formula	case	theory	result
gaseous SiBr4	-	PBE0-D3(BJ)	dipole moment 0.00 D; HOMO energy -8.65 eV; computed HOMO-LUMO gap 6.90 eV; zero-point energy 13.7 kJ/mol; standard entropy at 298 K 375 J/(mol K)
gaseous Ru(C11H19Si)2 (C11H19Si has SMILES CC(C)(C)[Si](C)(C)[c-]1cccc1)	from the crystal with space group Pbcn, 4 formula units per primitive cell, hypothetical packing copied from the Fe analogue	rev-vdW-DF2	dipole moment 0.23 D; mean Ru-C bond length 2.185 Å
gaseous W(C2H4)2(CO)4	from the crystal with space group Aea2, 2 formula units per primitive cell	rev-vdW-DF2	dipole moment 0.00 D; lowest harmonic wavenumber 56 cm-1; mean W-C bond length 2.184 Å
gaseous SiH(SiH3)2	name: hydridobis(silyl)silicon	ωB97M-V without VV10//ωB97X-D3(BJ)	dipole moment 0.08 D